formula; symmetry; method; result
Y6Co2Al; Immm; DFT (r2SCAN); "mean Bader basin volume (Y) 20.8 Å³; mean Bader basin volume (Co) 26.9 Å³; mean Bader basin volume (Al) 42.3 Å³"
monoclinic K2Li2O4Pd; C2/m, no. 12; r2SCAN shifted to the HSE06 gap; "refractive index at long wavelengths 2.14; electronic permittivity 4.59; refractive index at 589 nm 2.27; birefringence at long wavelengths 0.258; birefringence at 589 nm 0.319; Abbe number 11"
hexagonal Al3Gd3Ge2Os; P-62m, no. 189; DFT (r2SCAN); "electrons per atom (filled shells, Al 3p) 2.1; band centre from the Fermi level (filled shells, Al 3p) -3.25 eV; electrons per atom (filled shells, Ge 4s) 1.3; band centre from the Fermi level (filled shells, Ge 4s) -8.74 eV; electrons per atom (filled shells, Ge 4p) 3.0; band centre from the Fermi level (filled shells, Ge 4p) -2.54 eV"
orthorhombic Cu2Mg3Sc2; Cmmm, no. 65; DFT (r2SCAN); "states at the Fermi level per eV per atom of its element (Sc 3d) 1.12; states at the Fermi level per eV per atom of its element (Cu 3d) 0.070"
monoclinic CsPaPdSe3; P21/m, no. 11; hybrid DFT (HSE06); calculated least direct gap 0.27 eV
monoclinic Ca2PaRh2; C2/c, no. 15; DFT (r2SCAN); "mean Bader charge (Ca) 1.31 e; mean Bader charge (Pa) 0.90 e; mean Bader charge (Rh) -1.76 e"
monoclinic C4H8Cl2O; C2/c, no. 15; r2SCAN+rVV10; "electron mass (at 6° from c) 2.9 m_e; electron mass (along b) 14 m_e; electron mass (at 6° from the normal to the bc plane) 15 m_e"
triclinic Cl8PuSn2Tl; P-1, no. 2; r2SCAN+rVV10 shifted to the HSE06 gap; "refractive index at long wavelengths 1.87; electronic permittivity 3.49; refractive index at 589 nm 1.91; birefringence at long wavelengths 0.061; birefringence at 589 nm 0.065; Abbe number 32"
monoclinic EuGe2InO7; C2, no. 5; DFT (r2SCAN); "field gradient Vzz (In) -7.15 ×10²¹ V/m²; field gradient's asymmetry (In) 0.43; quadrupole coupling size (In) 133 MHz; highest NQR line (In) 21.9 MHz; field gradient Vzz (Ge) 6.34 ×10²¹ V/m²; field gradient's asymmetry (Ge) 0.36"
tetragonal Hf2Pd4Sb4Ti; I-42m, no. 121; DFT (r2SCAN); "elastic constant (C11) 160 GPa; elastic constant (C12) 94.6 GPa; elastic constant (C13) 91.5 GPa; elastic constant (C33) 166 GPa; elastic constant (C44) 51.5 GPa; elastic constant (C66) 58.5 GPa"
AuAlTe2; Pccm; r2SCAN+SOC; "valence spin splitting 0.00 meV; valence spin splitting coefficient α 0.00 eV Å; conduction spin splitting 0.00 meV; conduction spin splitting coefficient α 0.00 eV Å"
La3Co2Si2N3; I4/mmm; DFT (r2SCAN); "electrons per atom (filled shells, La 5d) 1.6; band centre from the Fermi level (filled shells, La 5d) -2.78 eV; electrons per atom (filled shells, La 4f) 0.2; band centre from the Fermi level (filled shells, La 4f) -2.23 eV; electrons per atom (filled shells, Co 3d) 8.0; band centre from the Fermi level (filled shells, Co 3d) -1.85 eV"
monoclinic SSeSnTl2; P21/m, no. 11; hybrid DFT (HSE06); calculated band gap 0.72 eV
triclinic C12H12Cl4N2Pd; P-1, no. 2; r2SCAN+rVV10; "hole mass (at 11° from [10−1]) 1.7 m_e; hole mass (at 3° from b) 9.8 m_e; hole mass (at 19° from [1−11]) 18 m_e"
tetragonal lead dioxide; I41/amd, no. 141; r2SCAN+SOC; "valence spin splitting 0.00 meV; valence spin splitting coefficient α 0.00 eV Å; conduction spin splitting 0.00 meV; conduction spin splitting coefficient α 0.00 eV Å"
orthorhombic O7OsPr3; Cmcm, no. 63; DFT (r2SCAN); "electrons per atom (filled shells, Pr 5d) 1.2; band centre from the valence band top (filled shells, Pr 5d) -3.28 eV; electrons per atom (filled shells, Os 5d) 5.3; band centre from the valence band top (filled shells, Os 5d) -4.21 eV; electrons per atom (filled shells, O 2p) 4.9; band centre from the valence band top (filled shells, O 2p) -3.01 eV"
tetragonal Ni2WZn; P4/mmm, no. 123; DFT (r2SCAN); "wavelength (dip in reflectance) 460 nm; reflectance (dip in reflectance) 48 %"
rhombohedral Al6LaY; R3m, no. 160; DFT (r2SCAN); "reflectance (450 nm) 65 %; reflectance (550 nm) 63 %; reflectance (633 nm) 62 %; reflectance (650 nm) 62 %"
Ba4P; Cm; r2SCAN+rVV10; net moment 0.12 μB per atom
monoclinic Br4CdCsLi; P21/m, no. 11; r2SCAN+SOC; r2SCAN gap with the coupling 3.49 eV
tetragonal CaFeMn2O10Sr3; I4mm, no. 107; r2SCAN+U; "mean Bader basin volume (Sr) 15.0 Å³; mean Bader basin volume (Ca) 12.1 Å³; mean Bader basin volume (Mn) 6.5 Å³; mean Bader basin volume (Fe) 6.6 Å³; mean Bader basin volume (O) 12.2 Å³"
triclinic CuF6HK; P1, no. 1; DFT (r2SCAN); "electron density of states mass 15 m_e; effective density of conduction states at 300 K 1.5e+21 per cm³; distance to the next conduction band of its spin 0.50 eV; distance to the conduction bottom of the other spin 0.03 eV; hole mass 13 m_e; hole density of states mass 11 m_e"
trigonal dichromium carbide; P-31m, no. 162; DFT (r2SCAN); "field gradient Vzz (Cr) 3.63 ×10²¹ V/m²; field gradient's asymmetry (Cr) 0.63; quadrupole coupling size (Cr) 13.2 MHz; highest NQR line (Cr) 7.01 MHz"
monoclinic Li2NiO8P2; Cm, no. 8; hybrid DFT (HSE06); "sizes of the largest moments within atomic spheres (Ni) 1.83 μB; sizes of the largest moments within atomic spheres (O) 0.42 μB"